Calculations on a neutral Zn vacancy (4-fold site) in Sr2Au4Zn3Ga (P-4m2) (30-atom cell) with r²SCAN yield a density of states within about 0.4 eV of the Fermi level of 0.420 states/eV per atom.
With r²SCAN, we obtain for V substituting for Hf in Hf2Co6B (P4/mmm) (1 in 8) (remark: doubtful) a density of states within about 0.4 eV of the Fermi level of 0.485 states/eV per atom, a spin polarisation near the Fermi level of -67.70 %, a net spin moment of the cell of 10.93 μB and a largest spin moment on one atom of 1.251 μB.
Calculations on a neutral Mo antisite on the vanadium site in VMo$_3$Ga$_2$C$_2$ (P3m1, no. 156) (32 atoms/cell) with HSEsol yield a density of states within about 0.4 eV of the Fermi level of 0.445 states/eV per atom.
Calculations on IrCoRhAl$_4$ (Amm2, no. 38) with GGA-PBEsol yield a density of states within about 0.4 eV of the Fermi level of 0.422 states/eV per atom, a shear modulus (Hill average) of 87.00 GPa, a Young's modulus (Hill average) of 224.1 GPa, a highest zone-centre vibration of the computed cell of 404.0 cm⁻¹, an energy of mixing from IrRh2Al4 and IrCo2Al4 in the Cmmm structure of 5.672 meV/atom and a Poisson's ratio (Hill average) of 0.288.
With GGA-PBEsol, we obtain for ZrAgZnSn (Pmmm, no. 47) a density of states within about 0.4 eV of the Fermi level of 0.360 states/eV per atom.
With HSE, we obtain for Mg$_{12}$B$_{23}$C (C2/m, no. 12) (small pair separation) a density of states within about 0.4 eV of the Fermi level of 0.168 states/eV per atom.
With N12, we obtain for a neutral Rh antisite on the Bi site in RhBiS$_2$ (R-3m, no. 166) (28 atoms/cell) a density of states within about 0.4 eV of the Fermi level of 0.299 states/eV per atom.
With r2SCAN+SOC, we obtain for Si incorporated on the Bi sublattice in Ag$_4$SnBi (F-43m, no. 216) (1 in every 4 substituted) a density of states within about 0.4 eV of the Fermi level of 0.319 states/eV per atom.
With r²SCAN, we obtain for the neutral O self-interstitial in LaY$_2$InO (P4/mmm, no. 123) (30 atoms/cell) a density of states within about 0.4 eV of the Fermi level of 0.586 states/eV per atom.
With GGA-PBEsol, we obtain for Ti$_2$TaMo$_3$ (P3m1, no. 156) a density of states within about 0.4 eV of the Fermi level of 1.029 states/eV per atom.
With r²SCAN, we obtain for a neutral Sn antisite on the Ge site (next to 3 Ge and 1 Sn) in Sn$_2$Ge$_3$ (I4$_1$, no. 80) (30 atoms/cell) a density of states within about 0.4 eV of the Fermi level of 0.037 states/eV per atom.
With r²SCAN, we obtain for the neutral Ta self-interstitial in Ta$_3$B$_2$As (P6$_3$/mmc, no. 194) (36 atoms/cell) a density of states within about 0.4 eV of the Fermi level of 0.253 states/eV per atom.
With r²SCAN, we obtain for Co incorporated on the Ni sublattice (site 2 of 2) in Pd$_5$Ni$_3$ (P4/mmm, no. 123) (16.7% Co substitution) a density of states within about 0.4 eV of the Fermi level of 1.012 states/eV per atom, a spin polarisation near the Fermi level of -69.96 %, a net spin moment of the cell of 9.996 μB and a largest spin moment on one atom of 2.281 μB.
Calculations on Mn incorporated on the Si sublattice in Ru$_2$Si (Pnma, no. 62) (1 in every 8 substituted) with DFT-LDA yield a density of states within about 0.4 eV of the Fermi level of 0.771 states/eV per atom.
With HSEsol, we obtain for Ti2Cu3Si (P63/mmc) a density of states within about 0.4 eV of the Fermi level of 0.361 states/eV per atom, a spin polarisation near the Fermi level of 4.35 % and a largest spin moment on one atom of 1.174 μB.
With r²SCAN, we obtain for a neutral N interstitial in BaTa5O8 (P4/m) (28-atom cell) a density of states within about 0.4 eV of the Fermi level of 0.219 states/eV per atom.